DFT results

the Σ97 (5 5 12)[1-10] symmetric tilt grain boundary in bcc W was studied in LAK + Landauer transport (remark: the same calculation in r2SCAN missed its lab check), where its area-specific resistance equals 1.41 fΩ m², its 1 − T̄ (T̄ = mean electron transmission probability) equals 51.0 % and its specific Landauer conductance (per unit area) equals 0.3617 ×10¹⁵ S/m².